DFT results

EAM (force field) gives FePd4Ni4 in #12 (+2% biaxial strain in the (100) plane) a strain energy Es of 7.741 meV atom⁻¹ and an avg. in-plane stress (+ = tension) of 4.711 GPa.